Computed values

When cubic AlFe3H [Pm-3m, no. 221] is calculated with DFT-LDA, the DOS near EF (about ±0.2 eV) is 1.058 states/eV per atom, the degree of spin polarisation around EF is -45.23 % and the highest spin magnetic moment among all atomic sites is 1.849 μ_B.
When tetragonal FNiPSn [P4/mmm, no. 123] (at a pressure of 8 GPa) is calculated with LDA (VWN), the DOS near EF (about ±0.2 eV) is 0.954 states/eV per atom, the average Fermi velocity is 2.511 10⁵ m/s, the degree of spin polarisation around EF is -73.51 % and the highest spin magnetic moment among all atomic sites is 0.585 μ_B.
We ran GGA-PBE on monoclinic IrPt3Si4 [Pm, no. 6] (under +4.5% shear between [001] and [010]) and found that its DOS near EF (about ±0.2 eV) is 0.249 states/eV per atom, its energy difference ΔE with respect to the unstrained lattice is 9.763 meV per atom and its shear stress is 4.564 GPa.
We ran SCAN on WC-type NW and found that its DOS near EF (about ±0.2 eV) is 0.510 states/eV per atom and its average Fermi velocity is 7.131 10⁵ m/s.
We ran AM05 on rhombohedral C2HfW [R-3m, no. 166] and found that its DOS near EF (about ±0.2 eV) is 0.274 states/eV per atom and its average Fermi velocity is 6.254 10⁵ m/s.
When tetragonal InSnTe2 [P4/mmm, no. 123] (+1% biaxial strain in (001), no Poisson relaxation) is calculated with GGA-PBEsol, the DOS near EF (about ±0.2 eV) is 0.425 states/eV per atom, the average Fermi velocity is 6.005 10⁵ m/s, the energy difference ΔE with respect to the unstrained lattice is 1.856 meV per atom and the average in-plane normal stress (+ tensile, − compressive) is 1.105 GPa.
When monoclinic MoW2Zr [P2/m, no. 10] (at a pressure of 10 GPa) is calculated with GGA-PBE, the DOS near EF (about ±0.2 eV) is 0.727 states/eV per atom and the average Fermi velocity is 5.270 10⁵ m/s.
When orthorhombic CMoSiW [Pmm2, no. 25] (-0.5% (100) biaxial strain) is calculated with GGA-PBE, the DOS near EF (about ±0.2 eV) is 0.465 states/eV per atom, the average Fermi velocity is 3.836 10⁵ m/s, the energy difference ΔE with respect to the unstrained lattice is 0.720 meV per atom and the average in-plane normal stress (+ tensile, − compressive) is -1.427 GPa.